DFT results

formula	space group	case	method	remark	result
TiCoPtAl	I-4m2, No. 119	Zr_Ti center, 1 out of 8	r2SCAN	doubtful: the average over energy may be far from the value at the Fermi level itself, and can even change the other way	average DOS within approximately ±0.4 eV of the Fermi level 0.522 states/eV per atom
Sc4Co3Zn	P4/mmm, No. 123	-	PBEsol	-	average DOS within approximately ±0.4 eV of the Fermi level 0.565 states/eV per atom; electron spin polarization in an energy window around E_F 1.70 %; maximum local spin moment 0.423 μB
La9In3C2	P-3m1, No. 164	In_i^{0} center, simulation box of 28 atoms	HSE06	-	average DOS within approximately ±0.4 eV of the Fermi level 0.603 states/eV per atom
pyrite-type palladium diselenide	-	Li_Pd center, 1 out of 8	LDA	-	average DOS within approximately ±0.4 eV of the Fermi level 0.545 states/eV per atom
CuGaSn2O6	R3, No. 146	Ga_Cu^{0} center, simulation box of 40 atoms	PBEsol	doubtful: the average over energy may be far from the value at the Fermi level itself, and can even change the other way	average DOS within approximately ±0.4 eV of the Fermi level 0.161 states/eV per atom
Fe3CoP4	Pm, No. 6	Fe_P^{0} center (site 1 of 4), simulation box of 32 atoms	r2SCAN	-	average DOS within approximately ±0.4 eV of the Fermi level 0.367 states/eV per atom; electron spin polarization in an energy window around E_F -25.43 %; total spin magnetic moment of the cell 10.51 μB; maximum local spin moment 3.134 μB
NbWAlC	P-3m1, No. 164	Hg_Al center, 1 out of 8	HISS+SOC	-	average DOS within approximately ±0.4 eV of the Fermi level 0.316 states/eV per atom
Sc3Cu2Zn	P-3m1, No. 164	-	HISS	-	average DOS within approximately ±0.4 eV of the Fermi level 0.491 states/eV per atom
BaPt4In6	P-6m2	neutral In vacancy (12-fold site), 33-atom cell	optB88-vdW	-	average DOS within approximately ±0.4 eV of the Fermi level 0.403 states/eV per atom
A15 Mo3Al	Pm-3n	-	r2SCAN+SOC	-	average DOS within approximately ±0.4 eV of the Fermi level 0.434 states/eV per atom
quadruple perovskite CaPd3V4O12	-	Ta_V center, 1 out of 8	SCAN+rVV10	-	average DOS within approximately ±0.4 eV of the Fermi level 0.358 states/eV per atom; electron spin polarization in an energy window around E_F 80.55 %; total spin magnetic moment of the cell 8 μB; maximum local spin moment 1.245 μB
Ti3Pd5	P4/mmm	Zr substituting for Ti (next to 9 Pd and 5 Ti), 1 in 12	optB88-vdW	-	average DOS within approximately ±0.4 eV of the Fermi level 0.756 states/eV per atom
MgSnIn4Se8	R3m, No. 160	v_In^{0} center (6-fold site), simulation box of 28 atoms	PBEsol	-	average DOS within approximately ±0.4 eV of the Fermi level 0.158 states/eV per atom
Hf5Ge3	P63/mcm	-	optB88-vdW	-	average DOS within approximately ±0.4 eV of the Fermi level 0.506 states/eV per atom
anti-ThCr2Si2-type La2BiO2	-	Ca_Bi center, 1 out of 5	PBEsol	-	average DOS within approximately ±0.4 eV of the Fermi level 0.143 states/eV per atom
W6IrAl	Pm-3, No. 200	-	rMGGAC	-	average DOS within approximately ±0.4 eV of the Fermi level 0.712 states/eV per atom